Within RPBE//r2SCAN+rVV10, the etch step (*O)SiF3 + COF2(g) → *OCOF + SiF4(g) (COF2 breaking the last Si-O back bond; once the site has reacted with 1 HF) on amorphous SiO2 with 4.1 F per nm² (at the Si that starts bonded to F at 1.56, F at 1.57, F at 1.57 and O at 1.61 Å, whose 1.61 Å bond breaks, 1.45 nm² cell) (remark: r2SCAN+rVV10 missed its lab check on barriers; one patch of a glass that a learned potential made; one site of one small amorphous model; the surface is metastable, as it has a lower form) is found to have an E(TS) − E(adsorbed reactants) of 1.89 eV, a TS energy relative to isolated reactants of 2.02 eV, a reverse barrier height measured from the adsorbed product state of 2.34 eV and an effective activation energy E$_{a}$,eff (largest rise from any state to any subsequent state, desorption included) of 2.02 eV. The reaction Ge-H* + GeH4 → Ge-GeH3* + H2 on dimerized (100) face of Si$_{0.5}$Ge$_{0.5}$ (2×1 reconstruction, every dimer atom singly H-terminated) (simulation cell cross-section 1.22 nm²) was studied in HSE06-D3(BJ)//r2SCAN+rVV10 (remark: r2SCAN+rVV10 missed its lab check on barriers; one random arrangement of the alloy), where its E$_{TS}$ − E$_{IS}$, with the adsorbed state as initial state (IS) equals 2.03 eV and its E$_{TS}$ relative to the separated reactants equals 1.71 eV. Within rev-vdW-DF2//r2SCAN+rVV10, the reaction phenol → OPh* + H* (by O-H scission, with the H going to the surface's N) on TiN (100), bare (simulation cell cross-section 1.16 nm²) (remark: r2SCAN+rVV10 missed its lab check on barriers) is found to have an E$_{TS}$ − E$_{IS}$, with the adsorbed state as initial state (IS) of 0.16 eV and an E$_{TS}$ relative to the separated reactants of -0.77 eV. Within optB88-vdW//r2SCAN+rVV10, the reaction O-H* + Hf(MeCp)2Me2 → O-Hf(MeCp)2Me* + CH4 (Hf(MeCp)2Me2 = dimethylbis(methylcyclopentadienyl)hafnium) on β-Si3N4(0001) with 6.0 OH and 6.0 NH per nm² (1.50 nm² cell) (remark: r2SCAN+rVV10 missed its lab check on barriers; the slab has a lower form) is found to have an E$_{TS}$ − E$_{IS}$, with the adsorbed state as initial state (IS) of 0.48 eV and an E$_{TS}$ relative to the separated reactants of -0.44 eV. The ligand transfer F* + BCl3 → Cl* + BFCl2, which hands Cl to a top In atom (originally bonded to 6 F; already with 1 Cl in place of as many F) on (01$\bar{1}$2) surface of InF$_{3}$ (1.17 nm^2 surface supercell) was studied in rev-vdW-DF2//r2SCAN+rVV10 (remark: r2SCAN+rVV10 missed its lab check on barriers), where its forward activation barrier starting from the adsorbed reactant equals 0.96 eV, its transition state energy with respect to the separated reactants equals 0.05 eV, its E$_{a}$,rev (from the adsorbed products) equals 1.90 eV and its E$_{a}$,overall (largest rise from any state to a later one, incl. desorption) equals 1.25 eV. The etch step (*Si)2(*SiCl)SiCl + HCl(g) → (*Si)2SiCl2 + *SiHCl (HCl breaking the Si-Si dimer bond; doped with P; P in place of a subsurface Si, two bonds from the site) on (2×1) Si(100) with one chlorine atom chemisorbed on each atom of the surface dimers (supercell cross-section 1.18 nm²) was studied in HSE06-D3(BJ)//r2SCAN+rVV10 (remark: r2SCAN+rVV10 missed its lab check on barriers; a state is metallic, and so sensitive to the k-mesh; for very heavy doping, and the dopant's effect is uncertain by about 0.1 eV; its electronic state is in doubt), where its E(TS) − E(adsorbed reactants) equals 1.91 eV, its TS energy relative to isolated reactants equals 1.75 eV, its backward barrier equals 1.72 eV and its overall energy barrier (largest rise from any state to a later one) equals 1.91 eV. The ligand transfer F* + SiCl(CH3)3 → Cl* + SiF(CH3)3, which hands Cl to a top Hf atom (originally bonded to 6 F) on (100) surface of HfF$_{4}$ (1.52 nm^2 surface supercell) was studied in rev-vdW-DF2//r2SCAN+rVV10 (remark: r2SCAN+rVV10 missed its lab check on barriers), where its forward activation barrier starting from the adsorbed reactant equals 0.95 eV, its transition state energy with respect to the separated reactants equals 0.05 eV, its E$_{a}$,rev (from the adsorbed products) equals 0.90 eV and its E$_{a}$,overall (largest rise from any state to a later one, incl. desorption) equals 0.95 eV. The reaction SiH3Me → SiH2Me* + H* (SiH3Me = methylsilane) on amorphous HfO$_{2}$ with 6.7 OH per 100 Å² of surface (simulation cell cross-section 1.19 nm²) was studied in ωB97M-V//r2SCAN+rVV10 (remark: r2SCAN+rVV10 missed its lab check on barriers; one patch of a glass that a learned potential made), where its E$_{TS}$ − E$_{IS}$, with the adsorbed state as initial state (IS) equals 0.87 eV and its E$_{TS}$ relative to the separated reactants equals 0.21 eV.